MoTi intermetallic (Pm-3m, cubic) by PBEsol -> density of states within about 0.4 eV of the Fermi level 1.434 states/eV per atom
NbSiC2 (P3m1, trigonal), point defect As_C (site 2 of 6), substitution level 1/18 by PBEsol -> density of states within about 0.4 eV of the Fermi level 0.384 states/eV per atom
Sr2Pd2In intermetallic (C2/c, monoclinic), point defect Pb_In, 12.5% Pb doping by PBEsol -> density of states within about 0.4 eV of the Fermi level 0.469 states/eV per atom
Ge3Sn3Si2 (Cm) by PBEsol -> density of states within about 0.4 eV of the Fermi level 0.104 states/eV per atom
LiInOTe (Pmm2, orthorhombic), point defect Sn_In, substitution level 1/8 by PBEsol -> density of states within about 0.4 eV of the Fermi level 0.177 states/eV per atom
TiMn2 intermetallic (P6_3/mmc, hexagonal), point defect Cr_Mn (site 2 of 2), 12.5% Cr doping by PBE -> density of states within about 0.4 eV of the Fermi level 1.282 states/eV per atom
MgHf2N3I (P4/mmm, tetragonal) by PBEsol (remark: doubtful) -> density of states within about 0.4 eV of the Fermi level 0.211 states/eV per atom
Pt2HgTe3 (platinum mercury telluride) (P-3m1, trigonal) by r2SCAN -> density of states within about 0.4 eV of the Fermi level 0.226 states/eV per atom
Ti5Ge3 (P63/mcm), neutral O interstitial, 32-atom cell by PBE -> density of states within about 0.4 eV of the Fermi level 0.691 states/eV per atom
ZrMoS4 (zirconium molybdenum sulfide) (P-6m2, hexagonal), point defect I_S (next to 3 Zr), doped at 1 in 16, biaxially strained by -1.6% in the (0001) plane by PBE+D3(BJ) -> density of states within about 0.4 eV of the Fermi level 0.244 states/eV per atom
SrPtGe3 (strontium platinum germanide) (I4mm, tetragonal), point defect Ca_Sr, 11.1% Ca doping by PBE -> density of states within about 0.4 eV of the Fermi level 0.339 states/eV per atom
Zr2N (P42/mnm) by MS2 -> density of states within about 0.4 eV of the Fermi level 0.484 states/eV per atom
monoclinic Nb6C5, point defect O_C (site 3 of 3), 20% O doping by AM05 -> density of states within about 0.4 eV of the Fermi level 0.447 states/eV per atom
MgAg3 intermetallic (I4/mmm, tetragonal), point defect Cd_Mg, substitution level 1/8 by PBEsol -> density of states within about 0.4 eV of the Fermi level 0.282 states/eV per atom
ordered Ba0.5Sr0.5Si2 (I-4m2, tetragonal), point defect V_Sr (q = 0), 30 atoms/cell by PBEsol -> density of states within about 0.4 eV of the Fermi level 0.374 states/eV per atom
C15 ZrFe2, point defect Mo_Fe, substitution level 1/16 by PBEsol -> density of states within about 0.4 eV of the Fermi level 1.007 states/eV per atom, spin polarisation near the Fermi level -12.85 %, net spin moment of the cell 21.03 μB, largest spin moment on one atom 1.741 μB
cubic NbN by rVV10 -> density of states within about 0.4 eV of the Fermi level 0.516 states/eV per atom
Cr2Ru2N (P4/mmm) by PBE (remark: doubtful) -> density of states within about 0.4 eV of the Fermi level 1.109 states/eV per atom
Ag4Li3Zn intermetallic (Im-3m, cubic) by AM05 -> density of states within about 0.4 eV of the Fermi level 0.286 states/eV per atom
Sb3Se8 (R-3, rhombohedral) by PBE (remark: doubtful: it relaxed to a cell whose proportions differ from the given one's by over 8%) -> density of states within about 0.4 eV of the Fermi level 0.314 states/eV per atom, shear modulus (Hill average) 9.05 GPa, Young's modulus (Hill average) 24.27 GPa, elastic constant C11 52.11 GPa, elastic constant C12 29.52 GPa, elastic constant C13 20.83 GPa
GeSb2Te4 (R-3m, rhombohedral) by PBEsol -> density of states within about 0.4 eV of the Fermi level 0.465 states/eV per atom
Zr2CoNiIn intermetallic (Cmmm, orthorhombic) by PBEsol -> density of states within about 0.4 eV of the Fermi level 0.713 states/eV per atom
NiTeSe (P3m1, trigonal), point defect V_Se (q = 0), 27 atoms/cell by r2SCAN+D3(BJ) -> density of states within about 0.4 eV of the Fermi level 0.492 states/eV per atom
HfZrCrN3 (hafnium zirconium chromium nitride) (P3m1, trigonal) by r2SCAN -> density of states within about 0.4 eV of the Fermi level 0.265 states/eV per atom, largest spin moment on one atom 2.118 μB
Ti8C5 (titanium carbide) (R-3m, rhombohedral), point defect N_C (site 3 of 3), substitution level 1/10 by PBEsol -> density of states within about 0.4 eV of the Fermi level 0.467 states/eV per atom
BaPd2Bi2 intermetallic (P4/mmm, tetragonal) by r2SCAN -> density of states within about 0.4 eV of the Fermi level 0.512 states/eV per atom
Ta5VN6 (tantalum vanadium nitride) (P-6, hexagonal) by WC -> density of states within about 0.4 eV of the Fermi level 0.189 states/eV per atom
ordered Hf0.5Zr0.5N (Pm, monoclinic), point defect V_Hf (q = 0) (site 3 of 3), 24 atoms/cell by PBEsol -> density of states within about 0.4 eV of the Fermi level 0.259 states/eV per atom
Ti5C2N3 (I4/mmm, tetragonal), point defect Hf_Ti (next to 2 C and 4 N), 10% Hf doping by r2SCAN -> density of states within about 0.4 eV of the Fermi level 0.315 states/eV per atom
NbSSe, point defect Br_Se in a sheet, 14.3% Br doping by RPBE (remark: doubtful) -> density of states within about 0.4 eV of the Fermi level 0.637 states/eV per atom
Ti2TaNbSi8 (titanium tantalum niobium silicide) (Cm, monoclinic), point defect V_Si (q = 0) (site 3 of 6), 24 atoms/cell by vdW-DF2 -> density of states within about 0.4 eV of the Fermi level 0.307 states/eV per atom
Ru5GeSi4 (R-3m), Al substituting for Si (8-fold site), 25% Al by PBEsol -> density of states within about 0.4 eV of the Fermi level 0.209 states/eV per atom